Simulation summary

NbIrAgPt [Pmmm]; HSE03; density of states within about 0.2 eV of the Fermi level 0.827 states/eV per atom; mean Fermi velocity 3.520 10⁵ m/s